| Compound | Space group | System | Functional | Result |
|---|---|---|---|---|
| zinc-blende aluminium arsenide | F-43m, #216 | - | AM05 | mh* (harmonic average over directions) 0.237 m₀ |
| trigonal Pb4Mg2Se5Te | P-3m1, #164 | under biaxial strain of -1.2% in the (11-20) plane | r²SCAN | mh* (harmonic average over directions) 0.166 m₀; strain energy per atom 2.403 meV per atom; ⟨σ∥⟩ (tension positive) -1.189 GPa |
| rhombohedral In2Al3AsP4 | R3m, #160 | under biaxial strain of -1.6% in the (0001) plane | GGA-PBEsol | mh* (harmonic average over directions) 0.256 m₀; strain energy per atom 5.873 meV per atom; ⟨σ∥⟩ (tension positive) -2.630 GPa |
| tetragonal Cu2InGaS4 | I-42m, #121 | 4.5 GPa | TASK | mh* (harmonic average over directions) 0.516 m₀ |